Compound  Symmetry  Theory  Volume [Å³ per atom]
C2NTa3  P63/mmc  DFT (r2SCAN)  11.0